DFT results

compound  system  method  remark  result
amorphous SiO2 surface with an OH density of 4.1 nm⁻²  reaction O-H* + SiH3(NMe2) → O-SiH3* + HNMe2 (first ligand exchange), slab model with a 1.45 nm² lateral cell  rev-vdW-DF2//r2SCAN+rVV10  not checked against measurements; one patch of a glass that a learned potential made  adsorption energy before reaction (negative if bound) -0.82 eV; reaction energy (from the separated reactants to the separated products) -0.53 eV; reaction energy (from the separated reactants to the separated products, at the best site found) -0.69 eV; reaction energy (from the separated reactants to the adsorbed products, before desorption) -1.13 eV; desorption energy of the gaseous product 0.60 eV
Si(100)-(2×1), with one Cl on each dimer atom  etch step (*Ge)2(*SiCl)SiCl + Cl2(g) → (*Ge)2SiCl2 + *SiCl2 (Cl2 breaking the Si-Si dimer bond; Ge in place of two of the site's Si neighbours), 1.18 nm² cell  RPBE//r2SCAN+rVV10  not checked against measurements  adsorption energy before reaction (negative if bound) 0.11 eV; reaction energy (from the separated reactants to the product) -0.02 eV
amorphous HfF4  ligand transfer F* + SiHCl(CH3)2 → Cl* + SiHF(CH3)2, which hands Cl to a top Hf atom (originally bonded to 6 F), periodic surface cell, 1.39 nm² in area  rev-vdW-DF2//r2SCAN+rVV10  not checked against measurements; one site of one small amorphous model  adsorption energy before reaction (negative if bound) -0.69 eV; reaction energy (from the separated reactants to the separated products) -0.15 eV; reaction energy (from the separated reactants to the adsorbed products, before desorption) -0.78 eV; desorption energy of the gaseous product 0.64 eV
H-terminated Si(110) except at the reaction site  reaction Si2H6(g) → SiH3* + SiH3* (dissociative adsorption) at two bonded surface atoms (bare Ge and bare Ge), slab model with a 1.25 nm² lateral cell  r2SCAN+rVV10  not checked against measurements  adsorption energy before reaction (negative if bound) -0.41 eV; reaction energy (from the separated reactants to the product) -2.08 eV
Ga-adatom-stabilized clean GaN(000-1)-(2×2) surface  reaction N2H4(g) → N2H3* + H* (dissociative adsorption; N2H3 goes to the Ga adatom and H to the N rest atom) at an adatom and the nearest rest atom (bare Ga and bare N), slab model with a 1.05 nm² lateral cell  rev-vdW-DF2//r2SCAN+rVV10  not checked against measurements  adsorption energy before reaction (negative if bound) -1.62 eV; reaction energy (from the separated reactants to the product) -2.60 eV
adsorbate-free Ge(001)-(2×1) strained biaxially by −1.5% in the surface plane  reaction SiHCl3(g) → SiHCl2* + Cl* (dissociative adsorption; the two halves go to the two atoms of one dimer) at whichever two nearby dimer atoms give the lowest path (bare Ge and bare Ge), slab model with a 2.48 nm² lateral cell  RPBE//r2SCAN+rVV10  not checked against measurements  adsorption energy before reaction (negative if bound) 0.17 eV; reaction energy (from the separated reactants to the product) -0.62 eV
(0001) face of beta-Si3N4 carrying 6.0 NH2 and 6.0 NH groups per square nanometer  etch step (*N)2(*NH)SiF + HF(g) → (*N)2SiF2···*NH2 (HF adding across the Si-N back bond (to *NH); biaxially strained by -2%), simulation box with 1.44 nm² in-plane area  RPBE//r2SCAN+rVV10  not checked against measurements  adsorption energy before reaction (negative if bound) -0.23 eV; reaction energy (from the separated reactants to the product) 0.75 eV
bare amorphous HfO2  etch step HCl(g) → Cl (on 1 Hf) + H (on 1 O) (HCl splitting its H-Cl bond, starting over Hf and O), 1.19 nm² cell  HSE06-D3(BJ)//r2SCAN+rVV10  not checked against measurements; one patch of a glass that a learned potential made  adsorption energy before reaction (negative if bound) -0.40 eV; reaction energy (from the separated reactants to the product) -2.29 eV
clean Si(001)-2x1, one subsurface C just under the site  reaction BH3(g) → BH2* + H* (dissociative adsorption) at the two atoms of one dimer (bare Si and bare Si), slab model with a 2.36 nm² lateral cell  r2SCAN+rVV10  not checked against measurements  adsorption energy before reaction (negative if bound) -2.33 eV; reaction energy (from the separated reactants to the product) -2.28 eV
fluorinated α-Al2O3(1-102), with 8.2 terminal F and 8.2 bridging F per nm²  etch step *AlF3 + HCl(g) → *AlF3-Cl + H (on 1 O) (HCl splitting its H-Cl bond), simulation box with 1.22 nm² in-plane area  r2SCAN+rVV10  not checked against measurements; the surface is metastable, as it has a lower form  adsorption energy before reaction (negative if bound) -0.30 eV